{"compound": "P substituting for Cu at the metastable Σ5 (310)[001] symmetric tilt grain boundary in θ-CuAl2", "system": "0.91 nm² per solute atom", "method": "DFT-PBEsol", "remark": "not checked against measurements", "Rice-Wang change in the work of separation per solute atom (negative if embrittling) (solute at its most stable site on either fracture surface) [eV]": -0.85}